Computed values

[r²SCAN+rVV10] ScF3(100) at its fivefold site, ligand transfer F* + HCl → Cl* + HF, which hands Cl to a top Sc atom (originally bonded to 5 F), lateral cell area of 1.62 nm²: d(Cl–Sc) of the new bond in the product = 2.66 angstrom